- low-density amorphous InGaZnO₄ (5.53 g/cm³), Zn atom (bonded to 4 O; 2.44 Å from the defect) at interstitial H (charge +1; as a hydroxyl; nearest metals Zn at 2.4 Å, Zn at 2.5 Å, Zn at 2.7 Å, In at 3.1 Å and Ga at 3.4 Å): LAK on r2SCAN geometries (remark: such values missed their lab check; a learned potential made the glass; includes a lasting rearrangement of the glass) quadrupole coupling C_Q of ⁶⁷Zn -42.7 MHz
- M-phase (P21/c) HfO₂ (010) film with 6 layers of metal ions and vacuum on both sides, HF coverage of 1 per 26 Å² on each side: PBEsol on r2SCAN+rVV10 geometries (remark: not checked against measurements; sensitive to the arrangement of H) magnitude of the difference between its faces' vacuum levels 0.00 eV
- polar orthorhombic (Pca21) ZrO2 with Mg on 3.12% of the cation sites and compensating vacancies on 1.56% of the O sites, (001) film at 0% biaxial strain, one quasi-random Zr31MgO63 cell, uniform polarization reversal with the polar and spacer layers swapping roles: r2SCAN+rVV10 (remark: this method missed its lab check; real films switch at far lower fields) intrinsic coercive field from the path's steepest slope (forward) 8.5 MV/cm, intrinsic coercive field from the path's steepest slope (backward) 6.6 MV/cm
- Mo(110) with a terrace Cl coverage of 3.6 nm⁻², etch step *MoCl4 + *Cl → MoCl5(g) (the Mo is an adatom, and takes Cl from the terrace), periodic surface cell, 1.12 nm² in area: RPBE//r2SCAN+rVV10 (remark: not checked against measurements; a structure isn't fully relaxed; its electronic state is in doubt) reaction energy (to the adsorbed product in its lowest form found) 0.89 eV
- aqueous cleavage of the Si-O bond of Si(OPO(OH)2)(OSiH3)2-OSiH3 (a cluster model of SiO2) by F⁻, associative pathway, 3 additional explicit waters, etchant concentration 1 mol/L: LC-ωPBE-D3(BJ)/SMD//B3LYP-D4 (remark: this method missed its lab check) Gibbs energy of the reactant complex relative to the separated reactants (25 °C) -16.6 kJ/mol, Gibbs energy of the first transition state relative to the separated reactants (Si-F forms and H transfer, 25 °C) 10.2 kJ/mol, Gibbs energy of the intermediate relative to the separated reactants (adduct, 25 °C) -15.0 kJ/mol, Gibbs energy of the second transition state relative to the separated reactants (Si-O breaks and H transfer, 25 °C) 3.9 kJ/mol, Gibbs energy of the product complex relative to the separated reactants (25 °C) -8.2 kJ/mol
- Si3N4 on the polar faces of GaN, N atom (bonded to 3 Si at 1.64 to 1.80 Å; 2.9 Å from the defect's centre; 4.3 Å into the amorphous Si3N4 from the interface at the Ga face (0001) of GaN) at an N vacancy (charge +1; 5.1 Å into the amorphous Si3N4 from the interface at the Ga face (0001) of GaN) in a stack: r2SCAN ΔSCF on HSE06 geometries (remark: atoms' shifts narrowly missed their lab check; one small model of the interface; includes a wider rearrangement of the stack; atoms move off their sites; not converged with the cell's size) core-level N 1s binding-energy shift (relative to the same atom without the defect) 0.72 eV
- thermal ALD of iridium films on the Ir(111) substrate by sequential exposures to [Ir(acac)3] and O₂, doses: 10 Pa for 2 s then 100 Pa for 10 s, with 5 s purges, acac: acetylacetonate: a mean-field microkinetic model on optB88-vdW//rev-vdW-DF2 (worse than guessing on published processes) (remark: this model missed its lab check; the model has no sink for the precursor's carbon, so any that stays limits growth; no sign that the precursor is stable; near this end, the outcome rests on a by-product's vapour pressure, which is very unsure) highest temperature of the ALD window (scanned from 50 to 400 °C) 350 °C
- free pair of neutral iodine and platinum atoms, lowest-energy state found, classical scattering from the repulsive branch, as a function of c.m. collision energy: scalar-relativistic LDA (remark: not checked against measurements) momentum-transfer cross section (at 100 eV) 5.65 Å², momentum-transfer cross section (at 300 eV) 3.81 Å², momentum-transfer cross section (at 1000 eV) 2.23 Å², momentum-transfer cross section (at 3000 eV) 1.26 Å²